First-principles data

When a rutile TiO2 supercell of 16 formula units containing 1 titanium vacancy and 2 W substituting for Ti (lowest arrangement found, stress-free, space group Fmmm, the ideal rutile cell's axes a ≤ b, single domain at 0 K and fixed strain) is calculated with r2SCAN+rVV10 with PBEsol's Born charges and ε∞ (remark: this method missed its lab check; functionals disagree on whether it's polar; undoped rutile TiO2 comes out much too soft), the effective k value along c over ±1 MV/cm is 204, the induced polarization along c at 1 MV/cm is 17.95 μC/cm² and the charged energy density for a c-axis field of 1 MV/cm is 7.10 J/cm³.
We ran r2SCAN on substitutional zirconium on the tungsten site (Zr_W) in WN (space group Pm-3m) and found that its Zr Bader charge is 1.91 e, its magnetic moment on the Zr atom is 0 Bohr magnetons, its trace of the relaxation volume tensor is 5.1 Å³ and its nearest Zr–N separation is 2.14 Å.